Simulation summary

At the mTASK level, neutral Al_Au (next to 4 Al, 6 Au, 3 Mg and 1 Sc) in MgScAu₄Al₂ (space group R3̄m, No. 166) (supercell of 32 atoms) shows a density of states within about 0.4 eV of the Fermi energy of 0.318 states/eV per atom.

At the PET-OMat-S (machine-learned potential) level, Cs₂As₂P (space group Fmmm, No. 69) (remark: doubtful: the cell and its end members may not have kept one structure) shows a mixing energy relative to Cs₂As₃ and Cs₂P₃ in the Fmmm structure of 18.50 meV/atom.

At the TM level, the CaSn₂Bi₂(0001) surface (space group R3̄m, No. 166) (8.9-Å-thick slab) (remark: doubtful: it includes the strain energy of another functional's geometry) shows a surface energy γ of 0.38 J/m2.

At the OFR2 level, CuO₂Br (space group R3̄m, No. 166) shows a density of states within about 0.2 eV of the Fermi energy of 0.545 states/eV per atom, a ⟨vF⟩ of 3.495 10⁵ m/s, an electron spin polarization in an energy window around EF of -17.87 % and a largest atomic spin magnetic moment of 0.480 Bohr magnetons.

According to v2-sregTM, a two-dimensional (2D) nanosheet of Hf₂TaSe₆ (space group R3̄, No. 148) (4 ML) has an electron work function of 5.03 eV.

At the SevenNet-l3i5 (machine-learned potential) level, Hf3Ni2Si4 (space group C2/m) shows a formation energy per atom of -0.80 eV/atom.

According to r²SCAN, the Pt₄Ag₅(100) surface (space group I4/mmm, No. 139) (8.5-Å-thick slab) has a surface energy γ of 1.44 J/m2.

According to rVV10, As₂OS₂ (space group P1, No. 1) has a Hill shear modulus of 11.46 GPa, a Young's modulus (Voigt–Reuss–Hill average) of 28.94 GPa and a Hill-averaged Poisson ratio of 0.262.